We ran PBEsol on Zn4SSe2Te (C2/m) and found that its density of states within about 0.2 eV of the Fermi energy is 0.178 states/eV per atom.
We ran PBEsol on NiRu$_{2}$ (P-3m1, no. 164) (on the lattice of NiCu2) and found that its intrinsic resistivity at 300 K is 9 μΩ cm.
When HfTi$_{2}$Te$_{6}$ (P-31m, no. 162) (-2% biaxial strain in the (0001) plane) is calculated with r2SCAN+D3(BJ), the density of states within about 0.2 eV of the Fermi energy is 0.402 states/eV per atom and the average in-plane stress (σ$_{xx}$ + σ$_{yy}$)/2 (tensile > 0) is -1.900 GPa.
When Nb$_{2}$PdSi$_{2}$ (Immm, no. 71) (-1.5% uniaxial strain along [100]) is calculated with r2SCAN, the lowest optical-branch frequency at the BZ center (negative for an imaginary mode) is 99.60 1/cm.
When CdHg$_{2}$Se$_{2}$Te (Imm2, no. 44) (on the lattice of MgHg2Se2Te) is calculated with HSE06, the calculated band gap is 0.3 eV.
When ordered Sn$_{0.6}$Ge$_{0.2}$Si$_{0.2}$ (R3m, no. 160) is calculated with LDA, the lowest optical-branch frequency at the BZ center (negative for an imaginary mode) is 28.90 1/cm.
When ordered Ti$_{0.25}$Zr$_{0.75}$ (Pm-3m, no. 221) is calculated with vdW-DF3-opt1, the density of states within about 0.2 eV of the Fermi energy is 1.538 states/eV per atom and the average band velocity magnitude at E$_{F}$ is 4.034 10⁵ m/s.
When Cu$_{2}$CdSiSeSTe$_{2}$ (P1, no. 1) is calculated with HSE06, the formation energy is -0.4 eV atom⁻¹.
When WHf$_{3}$S$_{8}$ (P-6m2, no. 187) is calculated with LDA, the volume per atom is 20 Å³/atom.
When layered perovskite Rb$_{2}$MnF$_{4}$ is calculated with HISS, the calculated band gap is 5.9 eV.
When Co$_{2}$HfSi$_{2}$ (I4/mmm, no. 139) (+1.5% biaxial strain in the (100) plane, other dimensions held) is calculated with r2SCAN (remark: without LO-TO splitting), the highest optical phonon frequency at Γ is 504 1/cm.
When SrRhSn (P4/nmm, no. 129) (+3% uniaxial strain along [110]) is calculated with rev-vdW-DF2, the density of states within about 0.2 eV of the Fermi energy is 0.834 states/eV per atom, the elastic strain energy is 5.659 meV/atom and the uniaxial stress (tension positive) is 1.561 GPa.